{"compound": "In4PbBi3", "space_group": "I4/mcm, no. 140", "method": "r2SCAN", "shear modulus μ [GPa]": 10, "Young's modulus [GPa]": 27}
{"compound": "BaZr4Te8", "space_group": "P-3m1, no. 164", "method": "r2SCAN+rVV10", "shear modulus μ [GPa]": 17, "Young's modulus [GPa]": 42}